[optB88-vdW on rev-vdW-DF2 geometries] unmodified copper (100), ordered monolayer of the alkyne C14H26 (R-C≡CH → RCC* + ½ H2, R = dodecyl), 3.94 molecules/nm², 1 per cell (remark: this kind of calculation missed its lab check; such changes were mostly too negative; noisy by about 0.05 eV): overlayer-induced change in work function ΔW = -1.51 eV